* Am4Pd3Cu (No. 25): r2SCAN meta-GGA (remark: One compound that might be among its lowest competing phases, Am10Pd21 (structure by analogy, space group C2/m, with 62 atoms in its primitive cell), went uncalculated, so the energy above the hull may be too low) hull distance 10 meV per atom